PBE predicts that a two-dimensional crystal of S6 Sn2 V1 (+1% biaxial strain in its plane) (remark: doubtful) has a work function Φ of 5.91 eV.
LDA gives Al1 F4 Tl1 in #123 (-1.5% uniaxial strain along [001]) a strain energy per atom of 0.976 meV per atom and a uniaxial tensile stress (negative in compression) of -1.506 GPa.
LDA gives B3 In3 N8 Sc2 in #6 a calculated electronic band gap of 0.98 eV.
r2SCAN gives C5 Nb1 Si4 in #156 an atomic volume of 11.1 A^3/atom.